DFT results

| crystal | space group | system | theory | remark | result | experiment |
|---|---|---|---|---|---|---|
| monoclinic ordered Sc0.5Al0.5N | C2/m, no. 12 | substitutional Ge impurity at the Al site (site 2 of 2), 1 in 6 | DFT (PBE) | - | calculated widest gap near the Fermi level 0.926 eV; calculated gap between filled and empty levels 0.000 eV | - |
| δ3-molybdenum mononitride | - | - | TPSS | - | density of states within about 0.4 eV of the Fermi level 0.413 states/eV per atom | - |
| tetragonal LaSbTe | P4/nmm, no. 129 | substitutional Pb impurity at the Sb site, 1 in 8 | PET-OMat-S (machine-learned potential) | - | substitution energy 0.55 eV | - |
| tetragonal Pb4C3Ge | P-4m2, no. 115 | substitutional B impurity at the C site (site 1 of 2), 8.33% B | DFT (PBEsol) | doubtful: the average over energy may be far from the value at the Fermi level itself, and can even change the other way | density of states within about 0.4 eV of the Fermi level 0.168 states/eV per atom | - |
| Li2O | Fm-3m | (311) surface, 12.6 Å film | DFT (r2SCAN) | - | calculated smallest direct gap 3.322 eV | - |
| orthorhombic ordered Cs0.5Rb0.5Cl0.75Br0.25 | Pmm2, no. 25 | neutral Cl vacancy (next to 2 Br, 4 Cl, 4 Cs and 4 Rb), under +0.8% of biaxial strain in the (100) plane ({110} on the underlying tetragonal axes), 32-atom cell, from the pure elements | DFT-LDA | doubtful: it includes the strain energy of another functional's geometry | defect formation energy 5.46 eV | - |
| A15 GaMo3 | - | neutral antisite Mo on the Ga sublattice, 32-atom cell | DFT (PBE) | - | density of states within about 0.4 eV of the Fermi level 0.549 states/eV per atom | - |
| monoclinic NiPdCoFe3 | Cm, no. 8 | (010) surface plane, 3.6 Å film | DFT (r2SCAN) | - | work function 4.55 eV | - |
| r-BN | R3m | sheet, 3 layers | DFT (r2SCAN) | doubtful | electron affinity 1.31 eV | BN (cubic, F-43m): electron affinity = -0.3 eV |
| orthorhombic ordered Mg0.2Cd0.2Hg0.6S | Imm2, no. 44 | (100) surface plane, 6.2 Å film | DFT (PBE) | - | calculated smallest direct gap 0.952 eV | - |
| trigonal ordered CdS0.5Te0.5 | P3m1, no. 156 | substitutional Al impurity at the Cd site (next to 1 S and 3 Te), 25% Al | DFT (PBEsol) | - | lattice constant a 4.409 Å; lattice constant c 6.752 Å; mean distance from the doped site to its 4 nearest neighbours 2.574 Å | - |
| monoclinic strontium zinc tungstate (Sr2ZnWO6) | P21/c, no. 14 | (010) surface plane, 11.4 Å film | DFT (PBEsol) | doubtful: it includes the strain energy of another functional's geometry | surface energy 1.45 J/m² | - |
| tetragonal LiInO | P4/mmm, no. 123 | substitutional Co impurity at the Li site, 25% Co | DFT (r2SCAN) | doubtful | density of states within about 0.4 eV of the Fermi level 0.315 states/eV per atom; spin polarisation near the Fermi level -49.72 % | - |
| rhombohedral ordered LiTa0.5Nb0.5O3 | R3, no. 146 | neutral H at an interstitial site, 40-atom cell | HSE06+D3(BJ)-ATM | - | calculated widest gap near the Fermi level 3.752 eV; calculated gap between filled and empty levels 1.677 eV; net spin moment of the cell 1 μB; largest spin moment on one atom 0.334 μB | - |
| orthorhombic iron diarsenide (FeAs2) | Pnnm, no. 58 | neutral H at an interstitial site, 24-atom cell | DFT (PBEsol) | - | net spin moment of the cell 0.983 μB; largest spin moment on one atom 0.312 μB | - |
| rhombohedral TlSbPBr | R3m, no. 160 | (11-20) surface plane, 7.9 Å film | DFT (PBE) | - | electron affinity 3.07 eV | - |
| orthorhombic W2ThLaB8 | Amm2, no. 38 | - | DFT-LDA | - | density of states within about 0.4 eV of the Fermi level 0.248 states/eV per atom | - |
| SiO2 | Cc | (010) surface, 8.8 Å film | PBE+D3(BJ) | - | electron affinity 5.06 eV | SiO2 (amorphous): electron affinity = 0.9 eV (298 K) |
| monoclinic InAlSc4YN7 | Cm, no. 8 | - | DFT (PBEsol) | - | energy of formation -1.55 eV per atom | - |
| orthorhombic LaSO | Cmce, no. 64 | (110) surface plane, 8.0 Å film | DFT (PBE) | - | electron affinity 1.72 eV | - |
| orthorhombic BiSbS2I2 | Pmc21, no. 26 | 2D sheet, 2 layers | DFT-LDA | - | ionization potential 6.39 eV | - |
| 3R-copper indium oxide | - | (11-20) surface plane, 9.9 Å film | r²SCANh | - | ionization potential 4.94 eV | - |
| ferroelectric lithium metatantalate | - | substitutional Ti impurity at the Ta site, 1 in 8 | DFT (PBEsol) | - | lattice constant a 5.134 Å; lattice constant c 13.77 Å; mean distance from the doped site to its 6 nearest neighbours 1.969 Å; change in volume per atom -0.469 % | - |
| Ga | Cmce | (001) surface, 11.2 Å film | rSCAN | - | density of states within about 0.2 eV of the Fermi level 0.218 states/eV per atom | - |